{"formula": "monoclinic Ga2O3", "case": "Fe substituting for Ga complexed with Hf substituting for Ga (Fe_Ga–Hf_Ga), charge +1, spin 5/2, on the Ga site with 6 O at a mean 2.00 Å and the Ga site with 6 O at a mean 2.00 Å, about C1 symmetry, nucleus: Fe with 6 O at 1.92 to 2.18 Å, part of the defect and with the most spin", "xc": "PBEsol on HSE06 geometries", "remark": "transition-metal guests' couplings missed their lab check; the orbital term is left out, and may be large", "isotropic ⁵⁷Fe hyperfine coupling constant A_iso [MHz]": -16.5, "⁵⁷Fe dipolar hyperfine parameter A_dip (A∥ = A_iso + 2A_dip) [MHz]": 0.17}